compound, functional, result
Mo(110) grown on cubic CuI(110), r2SCAN+rVV10, d_min (film–substrate) 2.58 angstrom; interface dipole potential step ΔV 1.24 eV
"Pt(100) grown on BaO(100), coincidence cell 2", r2SCAN+rVV10, d_min (film–substrate) 2.11 angstrom; interface dipole potential step ΔV 3.70 eV
Ta(111) grown on rhombohedral InSe(0001), r2SCAN+rVV10, d_min (film–substrate) 2.55 angstrom; interface dipole potential step ΔV -1.33 eV
AuZn(100) grown on Ba₂ZnBi₂(010), r2SCAN+rVV10, d_min (film–substrate) 2.83 angstrom; interface dipole potential step ΔV 2.29 eV
Ag(111) grown on CaAl₄O₇(11-1), r2SCAN+rVV10, d_min (film–substrate) 2.29 angstrom
WB(001) grown on MnPS₃(001), r2SCAN+rVV10, d_min (film–substrate) 2.07 angstrom; interface dipole potential step ΔV -0.441 eV
V₂AlC(0001) grown on Ge₂Sb₂Te₅(0001), r2SCAN+rVV10, d_min (film–substrate) 2.55 angstrom; interface dipole potential step ΔV 0.775 eV
"Im-3m Ta(110) on Pna21 ZnSiN2(010), fit 2", r2SCAN+rVV10, d_min (film–substrate) 2.17 angstrom; interface dipole potential step ΔV 0.888 eV
"Au(111) grown on Mg₄Ta₂O₉(0001), coincidence cell 2", r2SCAN+rVV10, d_min (film–substrate) 2.70 angstrom; interface dipole potential step ΔV 0.725 eV
"Fm-3m Pd(110) on Cmc21 Si2N2O(110), fit 3", r2SCAN+rVV10, d_min (film–substrate) 2.02 angstrom; interface dipole potential step ΔV -0.927 eV
In(001) grown on YNiSb(110), r2SCAN+rVV10, d_min (film–substrate) 2.65 angstrom; interface dipole potential step ΔV 0.528 eV
HoTe(100) grown on AlGaN₂(010) [wurtzite (10-10)], r2SCAN+rVV10, d_min (film–substrate) 2.19 angstrom; interface dipole potential step ΔV -1.26 eV
"P21/m Pt6Si5(001) on R-3m B6As(0001), fit 2", r2SCAN+rVV10, d_min (film–substrate) 1.98 angstrom; interface dipole potential step ΔV 0.121 eV
P63/mmc Ta2AlC(0001) on P63/mmc GaSe(0001), r2SCAN+rVV10, d_min (film–substrate) 2.54 angstrom; interface dipole potential step ΔV 0.0350 eV
AgI(110) grown on BiPO₄(10-10), r2SCAN+rVV10, d_min (film–substrate) 2.42 angstrom
Bi₁₂SiO₂₀(100) grown on trigonal SiO₂(01-11), r2SCAN+rVV10, d_min (film–substrate) 1.61 angstrom